DFT results

formula & symmetry & case & functional & result \\
\hline
Tl3(TeO3)F & R3 & - & r2SCAN+rVV10 & enthalpy of formation -1.22 eV atom⁻¹ \\
BaUO$_{2}$F$_{4}$ & I$\bar{4}$, tetragonal & - & r2SCAN & enthalpy of formation -3.62 eV atom⁻¹ \\
ordered HgBr$_{0.5}$Cl$_{0.5}$ & Pnma, orthorhombic & - & r2SCAN & calculated bandgap 2.68 eV \\
AlTiTaO$_{6}$ & P312, trigonal & - & r2SCAN & net spin moment 0.00 μB/atom \\
LiNiZn & Cmmm, orthorhombic & - & r2SCAN & net spin moment 0.00 μB/atom \\
ordered Rb$_{0.5}$K$_{0.5}$Cu$_{2}$Si & P$\bar{6}$m2, hexagonal & - & r2SCAN & lowest principal resistivity ρ$_{min}$ at room temperature (phonon scattering only) 14.09 μΩ-cm; ratio of the largest to the smallest principal resistivity 257.58; r2SCAN electron-phonon resistivity at 77 K in the Ziman approximation 4.09 μΩ-cm; temperature coefficient of resistivity (TCR) due to electron-phonon scattering at room temperature, calculated with r2SCAN 0.35 % per K; τ$_{Drude}$ (300 K, r2SCAN) 8.8 fs; plasma energy ħω_p (r2SCAN) 5.12 eV \\
Pb$_{2}$(CO$_{3}$)F$_{2}$ & Cm, monoclinic & wavelength: 1064 & crystal optics for second-harmonic generation (r2SCAN+rVV10's bands, shifted to HSE06's gap) & Poynting-vector walk-off ρ (optimal PM direction, λ = 1064 nm) 2.3 degrees; Δn at 1064 nm 0.116; shortest phase-matched second-harmonic wavelength 287 nm \\
Sr4Cu3Zn & P-6m2 & - & r2SCAN & atomic volume 32.0 Å³/atom \\
HfReN & P4/nmm & - & r2SCAN & calculated bandgap 0.00 eV \\
cubic potassium tantalate & - & temperature: 300, carriers: electrons, doping: 19 & AMSET in r2SCAN with spin-orbit coupling & S (AMSET, n$_{e}$ = 10¹⁹ cm⁻³, T = 300 K) -207 uV/K \\
CsBiSnSe3 & P3m1 & - & r2SCAN+rVV10 & static dielectric constant ε$_{0}$ 50.0 \\
Y$_{5}$AlGe$_{2}$ & Ama2, orthorhombic & - & r2SCAN & enthalpy of formation -0.73 eV atom⁻¹ \\